a free-standing (112) film of 8 cation layers cut from tetragonal (P42/nmc) Hf0.5Zr0.5O2, indexed on a 3.6 × 3.6 × 5.2 Å cell, Hf and Zr in alternate planes, with 1 × (O replaced by NH) on each face per 37 Å² cell | one-shot HSE06 on r²SCAN+rVV10 orbitals and geometries (remark: not checked against measurements; it may have no barrier to the lower form; sensitive to the arrangement of H; only metastable; the k-mesh can miss a band edge) | electron affinity (from the bulk band edge, face with the higher vacuum level) 1.91 eV | electron affinity (from the bulk band edge, face with the lower vacuum level) 1.21 eV
SiF adlayer on Si-terminated NiSi2(111), supercell area of 1.15 nm² | rev-vdW-DF2 | work function (0.9 per nm²) 4.95 eV | mean Bader charge per adsorbate (0.9 per nm²) -0.01 e | work function (5.2 per nm²) 5.86 eV | mean Bader charge per adsorbate (5.2 per nm²) 0.04 e | work function (7.8 per nm²) 5.75 eV | mean Bader charge per adsorbate (7.8 per nm²) 0.09 e
the gas-phase ligand exchange GaF3 + SiH2Cl2 → GaClF2 + SiH2ClF | PBE0-D3(BJ)//ωB97X-D3(BJ) (remark: not checked against measurements) | reaction enthalpy at 298 K -75.6 kJ/mol
Si3Ge (P-4m2) with P on 3.12% of the Ge sites (3.8×10²⁰ cm⁻³), ordered alloy, periodic array of neutral dopants, at the undoped r2SCAN lattice, no spin-orbit coupling | TASK on r²SCAN geometries (remark: not checked against measurements) | band velocity relative to the undoped band's (corrected for the array's band folding, at the Fermi surface) 0.99 | spectral weight kept by the unfolded band (at the Fermi surface) 92 % | share of the band on P (at the Fermi surface) 4.4 % | share of the band on the replaced atom before doping (at the Fermi surface) 1.3 %